Simulation summary

DFT (r2SCAN) predicts that ZnMgCs$_2$P$_2$ (P$\bar{4}$m2) has a CBM effective mass of 0.28 m_e.

DFT (PBEsol) predicts that Cs2Cu2ZrTe4 (P1) (remark: doubtful: the gap is so narrow that the bands may be inverted) has a CBM effective mass of 1.53 m_e.

DFT (LDA) gives C$_6$H$_2$B$_2$Cl$_2$S$_4$ (P$\bar{1}$) (at a pressure of 2 GPa) a CBM effective mass of 1.36 m_e.

r²SCAN+D3(BJ) predicts that C6H8FNTe2 (P41, no. 76) (remark: doubtful) has a CBM effective mass of 1.74 m_e.

r²SCAN+D3(BJ) gives LiScO2 (R-3m) a CBM effective mass of 0.60 m_e.

DFT (r2SCAN) gives TiMgS$_3$ (C2/c) (remark: doubtful) a CBM effective mass of 2.05 m_e.

r²SCAN+rVV10 gives SnGeO$_3$ (R$\bar{3}$) (uniaxial [11$\bar{2}$0] strain of -1%) (remark: doubtful) a CBM effective mass of 0.86 m_e.

rVV10 gives SnF$_4$ (stannic fluoride) (C2/c) a CBM effective mass of 0.42 m_e.

DFT (LDA) predicts that KCNS (Pbcm) (uniaxial [100] strain of +2%) has a CBM effective mass of 0.80 m_e.

DFT (PBEsol) predicts that ScCsMo2O8 (P-3m1) has a CBM effective mass of 1.10 m_e.

mBJ gives SnPb$_3$S$_2$Se$_2$ (Pmm2) a CBM effective mass of 0.19 m_e.

hybrid DFT (HSE06) gives Na2InAlTe4 (I-4) a CBM effective mass of 0.24 m_e.

DFT (PBEsol) predicts that LiMg2AlSe4 (I-4) has a CBM effective mass of 0.20 m_e.

r²SCAN+D3(BJ) predicts that C6H4ClNO2 (P-1) (at 1.5 GPa) has a CBM effective mass of 1.27 m_e.

SCAN gives K2TiBr4I2 (C2/m) (remark: doubtful) a CBM effective mass of 2.02 m_e.

DFT (PBEsol) predicts that HfSn3S7Se (R3m) (-1.6% biaxial strain in the (0001) plane) has a CBM effective mass of 0.39 m_e.